Computed values

According to r2SCAN with a full core hole, an O atom (neighbours Ga at 1.83 Å (which has 4 O), Zn at 1.88 Å (3 O), Zn at 1.90 Å (3 O); 3.28 Å from the defect) at an O vacancy (charge 0; the missing O was bonded to 1 In and 2 Zn; nearest metals In at 1.7 Å, Zn at 1.7 Å, Zn at 2.9 Å, Ga at 3.1 Å and Ga at 3.3 Å) in InGaZnO₄ in a low-density amorphous state at 5.24 g/cm³ (remark: such values missed their lab check; a learned potential made the glass) has a shift in the O K-edge absorption threshold with respect to the same atom without the defect of 0.49 eV and an O K-edge XAS centroid shift vs. the same atom in the defect-free structure of 0.07 eV.